Simulation summary

[TASK] In-site Al near the a-HfO₂/a-In₂O₃ interface, 3.0 Å deep in a-In₂O₃, measured from interface 1 (remark: one site in one model; a metastable level in HSE06; the glass itself may hold the carrier; the same calculation in HSE06 missed its lab check): +2/+1 CTL referenced to the VBM of amorphous In₂O₃ = 1.14 eV, +1/0 CTL referenced to the VBM of amorphous In₂O₃ = 0.40 eV